Within MACE-MPA-0 (machine-learned potential), a substitutional S impurity at the N site (next to 1 Hf and 5 Zr) in ordered Hf0.5Zr1.5N in Amm2 (sublattice concentration 1/8) is found to have a ΔE_sub of 1.68 eV.

A substitutional P impurity at the Te site in CuCo2Te4 in I4_1/amd (sublattice concentration 1/16) was studied in MACE-MPA-0 (machine-learned potential), where its ΔE_sub equals 0.33 eV.

Within r²SCAN+SOC, a substitutional Ga impurity at the Hg site (site 2 of 2) in ordered Hg0.6Zn0.4Te in C2 (sublattice concentration 1/9) (remark: doubtful: it includes the strain energy of another functional's geometry) is found to have a ΔE_sub of 0.50 eV.

Within r²SCAN+D3(BJ), a substitutional Bi impurity at the Se site in NbSn4S8Se2 in P-3m1 (sublattice concentration 1/6) (remark: doubtful: the cells may differ in a second way, such as a distortion that only some of them made, so their differences needn't come from the stated change) is found to have a ΔE_sub of 1.51 eV.

Within PBEsol, a substitutional Sb impurity at the Se site (site 2 of 4) in Ge8S3Se4Te in Cm (sublattice concentration 1/12) is found to have a ΔE_sub of 1.14 eV.

A substitutional Cl impurity at the Te site in Sc2AsTe in R-3m (sublattice concentration 1/7) was studied in MS-PBEl (remark: doubtful: it includes the strain energy of another functional's geometry), where its ΔE_sub equals 0.13 eV.

A substitutional Pt impurity at the Rh site in Heusler Rh2CuSn (sublattice concentration 1/16) was studied in HSE06, where its ΔE_sub equals -0.11 eV.

Within PBEsol+D3(BJ), a substitutional K impurity at the Sr site in Sr2H3NO6 in P-62m (sublattice concentration 1/4) (remark: doubtful: it includes the strain energy of another functional's geometry) is found to have a ΔE_sub of 5.31 eV.

A substitutional Cd impurity at the Cu site in CuAlSe2 in P4_2/m (sublattice concentration 1/8) was studied in r2SCAN, where its ΔE_sub equals 0.55 eV.

Within PET-OMat-S (machine-learned potential), Hf substituting for Sc in CaScZn4 in F-43m (1 in 4) is found to have a ΔE_sub of 0.80 eV.

Within r²SCAN+SOC, a substitutional Cd impurity at the Al site (next to 3 Al, 2 Ni and 3 Pt) in PtNi3Cu2Al4 in P3m1 (sublattice concentration 1/16) (remark: doubtful: it includes the strain energy of another functional's geometry) is found to have a ΔE_sub of 1.62 eV.

A substitutional Cl impurity at the O site (4-fold site) in post-perovskite CaIrO3 (sublattice concentration 1/18) was studied in HSE06, where its ΔE_sub equals 2.42 eV.

Within r2SCAN, a substitutional Te impurity at the As site in Rb4PtAs2 in R-3m (sublattice concentration 1/8) is found to have a ΔE_sub of -1.40 eV.

Al substituting for Si (site 1 of 2) in orthorhombic SiAs2 in Pbam (1 in 16) was studied in r²SCAN+D4 (remark: doubtful: it includes the strain energy of another functional's geometry), where its ΔE_sub equals 0.18 eV.

A substitutional Mo impurity at the Ti site in ZrTi2Te6 in P-31m (sublattice concentration 1/6) was studied in r²SCAN-L (remark: doubtful: it includes the strain energy of another functional's geometry), where its ΔE_sub equals 2.39 eV.

A substitutional Zn impurity at the Sn site in Ca5Sn2Sb in Fmmm (sublattice concentration 1/8) was studied in LDA (remark: doubtful: it includes the strain energy of another functional's geometry), where its ΔE_sub equals 1.55 eV.

A substitutional Cd impurity at the vanadium site in CV2 in P-3m1 (sublattice concentration 1/18) was studied in HSE06, where its ΔE_sub equals 4.02 eV.

A substitutional Na impurity at the Sn site in stannite Cu2CdSnSe4 (sublattice concentration 1/4) was studied in WC (remark: doubtful: it includes the strain energy of another functional's geometry), where its ΔE_sub equals 0.61 eV.

A substitutional Nb impurity at the Mg site (4-fold site) in Mg2SiO4 in Cmc2_1 (sublattice concentration 1/12) was studied in r²SCAN+rVV10 (remark: doubtful: it includes the strain energy of another functional's geometry), where its ΔE_sub equals 5.55 eV.

Within PBEsol, Fe substituting for Co (site 2 of 2) in Hf3Zr3Co4Si6 in Amm2 (1 in 12) is found to have a ΔE_sub of 0.29 eV.

Within HSE06, Te substituting for Sb (next to 3 Al and 1 Ga) in Ga6AlAs5Sb2 in P1 (1 in 6) (remark: doubtful: it includes the strain energy of another functional's geometry) is found to have a ΔE_sub of 0.38 eV.

Within r²SCAN+rVV10, a substitutional Sc impurity at the vanadium site in WVS4 in P-3m1 (sublattice concentration 1/6) is found to have a ΔE_sub of -0.30 eV.

A substitutional Cr impurity at the vanadium site (site 1 of 3) in V5Ni in C2/m (sublattice concentration 1/20) was studied in r2SCAN, where its ΔE_sub equals 0.55 eV.

Within PBEsol, W substituting for Pd in PdSe2 in Pa-3 (1 in 8) is found to have a ΔE_sub of 0.29 eV.

A substitutional Pb impurity at the Al site in AgAlGeO4 in I-4 (sublattice concentration 1/5) was studied in HSE06 (remark: doubtful: it includes the strain energy of another functional's geometry), where its ΔE_sub equals 6.95 eV.

Within HSE06, a substitutional Sn impurity at the As site (site 1 of 6) in ordered In0.625Ga0.375As in Pmm2 (sublattice concentration 1/16) (remark: doubtful: it includes the strain energy of another functional's geometry) is found to have a ΔE_sub of 1.81 eV.

Within PET-OMat-S (machine-learned potential), Ru substituting for Ti in Heusler TiCo2Al in Fm-3m (1 in 8) is found to have a ΔE_sub of 2.01 eV.

A substitutional As impurity at the S site in AgCu2GaS4 in I-42m (sublattice concentration 1/16) was studied in PBEsol, where its ΔE_sub equals 1.14 eV.

Se substituting for P in Sc6P2Te3S in P-1 (1 in 6) was studied in r2SCAN, where its ΔE_sub equals -0.03 eV.

A substitutional Ag impurity at the Al site in D0c Pt3Al (sublattice concentration 1/8) was studied in HSE06 (remark: doubtful: it includes the strain energy of another functional's geometry), where its ΔE_sub equals 3.93 eV.

A substitutional Pd impurity at the Cd site in chalcopyrite CdSiAs2 (sublattice concentration 1/10) was studied in HSE06, where its ΔE_sub equals 0.60 eV.

A substitutional Br impurity at the O site (2-fold site) in VMoO5 in P4/n (sublattice concentration 1/20) was studied in LDA (remark: doubtful: it includes the strain energy of another functional's geometry), where its ΔE_sub equals 2.45 eV.